Computed values

| crystal | case | functional | remark | result |
|---|---|---|---|---|
| amorphous InGaZnO4 surface with 6.9 OH groups per nm² | band of the bend of OH bonded to Ga (the higher in wavenumber of 2 such; one mode per cell) at the reacting site before the step O-ZrCl3* + H2O → O-ZrCl2(OH)* + HCl (earlier: ZrCl4 binds at O-H and loses Cl as HCl), 1.2 nm² per periodic cell | rev-vdW-DF2 | not checked against measurements; one small patch, and a learned potential made the glass; other bonds also changed, which the equation doesn't show | IR intensity per cell with the field normal to the surface 15 km/mol |
| Ru(0001) with no preadsorbed species | band of the C-O stretch of CO bonded to W (the higher in wavenumber of 2 such; one mode per cell) at the reacting site after the step W(CO)6 → W(CO)5* + CO*, 1.0 nm² per periodic cell | rev-vdW-DF2 | not checked against measurements; the product may have lower forms | IR intensity per cell with the field normal to the surface 660 km/mol |
| β-Si3N4(0001) surface terminated with 6.0 NH2 and 6.0 NH per nm² | band of the symmetric Si-N stretch of N bonded to Hf and two Si (one mode per cell) at the reacting site after the step N-HfCl(NH2)2* + NH3 → N-Hf(NH2)3* + HCl (earlier: HfCl4 binds at N-H and loses Cl as HCl, then NH3 replaces the grafted group's Cl with NH2, releasing HCl (twice)), 1.5 nm² per periodic cell | PBEsol | not checked against measurements; the product may have lower forms; less sure, as it couples to atoms that were held | IR intensity per cell with the field normal to the surface 61 km/mol |
| Rh(111) with no preadsorbed species | band of the umbrella of CH3 bonded to Al and Rh (one mode per cell) at the reacting site after the step AlMe3 → AlMe2* + Me*, 1.0 nm² per periodic cell | rev-vdW-DF2 | not checked against measurements; the product may have lower forms | IR intensity per cell with the field normal to the surface 0.6 km/mol |
| α-cristobalite SiO2(101) with a single-silanol density of 4.9 nm⁻² | band of the rock of CH3 bonded to N (mixed with the antisymmetric N-C stretch of CH3 bonded to N; the 3rd highest in wavenumber of 3 such; 6 modes per cell) at the reacting site after the step B-O-H* + Hf(NMe2)4 → B-O-Hf(NMe2)3* + HNMe2 (earlier: BCl3 binds at O-H and loses Cl as HCl, then H2O replaces the grafted group's Cl with OH, releasing HCl (twice)), 1.6 nm² per periodic cell | r2SCAN+rVV10 | not checked against measurements; the product may have lower forms | IR intensity per cell with the field normal to the surface 4.6 km/mol |
| hydroxylated (-111)-oriented monoclinic HfO2 surface with 2.3 × 10¹⁴ terminal and 2.3 × 10¹⁴ bridging OH per cm² | band of the bend of OH bonded to two Hf (the 3rd highest in wavenumber of 4 such; one mode per cell) at the reacting site after the step O-H* + Si(nPr)Cl3 → O-Si(nPr)Cl2* + HCl, 1.3 nm² per periodic cell | r2SCAN+rVV10 | not checked against measurements; the product may have lower forms | IR intensity per cell with the field normal to the surface 11 km/mol |
| Si(100)-(2×1), with one H on each dimer atom | band of the C-N stretch of N bonded to C and Mo (mixed with the symmetric Mo-N stretch of N bonded to C and Mo; the highest in wavenumber of 3 such; one mode per cell) at the reacting site after the step Si-H* + Mo(NtBu)2(NMe2)2 → Si-Mo(NtBu)2(NMe2)* + HNMe2, 1.2 nm² cell | PBEsol | not checked against measurements; the product may have lower forms | IR intensity per cell with the field normal to the surface 23 km/mol |
| bare Ag(111) | band of the antisymmetric C-H stretch of CH3 bonded to N (4 modes per cell) at the reacting site after the step SiMe3(NMe2) → SiMe3* + NMe2*, 1.2 nm² cell | PBEsol | not checked against measurements; the product may have lower forms | IR intensity per cell with the field normal to the surface 52 km/mol |
| clean Si0.75Ge0.25(001)-2×1 | band of the bend of SiH bonded to three Si (2 modes per cell) at the reacting site after the step AsH3(g) → AsH2* + H* (at the two atoms of one dimer (bare Si and bare Si)), 2.4 nm² cell | PBEsol | not checked against measurements; the product may have lower forms; rough, from few k-points | infrared band strength per cell, summed over the two in-plane axes 840 km/mol |
| surface-hydroxylated α-Al2O3(0001) with bridge-bonded OH at an areal density of 15.3 nm⁻² | band of the O-H stretch of hydrogen-bonded OH bonded to two Al and Ti (the higher in wavenumber of 2 such; one mode per cell) at the reacting site after the step O-SiMe3* + TiCl4 → O-TiCl3* + SiMe3Cl (earlier: SiMe3(NMe2) binds at O-H and loses NMe2 as HNMe2), 1.4 nm² per periodic cell | PBEsol | not checked against measurements; the product may have lower forms; rough, from few k-points | infrared band strength per cell, summed over the two in-plane axes 800 km/mol |
| otherwise chlorine-saturated 2×1 germanium (001) surface | band of the rock of SiH3 bonded to Ge (2 modes per cell) at the reacting site after the step SiH4(g) → SiH3* + H* (at the two atoms of one dimer (bare Ge and bare Ge)), 2.6 nm² per periodic cell | PBEsol | not checked against measurements; the product may have lower forms | IR intensity per cell with the field normal to the surface 0.6 km/mol |
| Mo(110) with no preadsorbed species | band of the twist of NH2 bonded to Mo and N (mixed with the rock of NH2 bonded to Mo and N; one mode per cell) at the reacting site after the step N2H4 → NHNH2* + H* (N2H4 dissociates at a bond to H), 1.1 nm² per periodic cell | PBEsol | not checked against measurements; the product may have lower forms | IR intensity per cell with the field normal to the surface 0.1 km/mol |
| hydroxylated (0001) surface of hexagonal La2O3 with 10.0 OH groups per square nanometer | band of the La-O stretch of O bonded to Hf and three La (the higher in wavenumber of 2 such; one mode per cell) at the reacting site after the step O-H* + O-HfCl3* → (O)2HfCl2* + HCl (earlier: HfCl4 binds at O-H and loses Cl as HCl), 1.2 nm² per periodic cell | r2SCAN+rVV10 | not checked against measurements; one of several forms of this termination; the product may have lower forms; less sure, as it couples to atoms that were held | IR intensity per cell with the field normal to the surface 31 km/mol |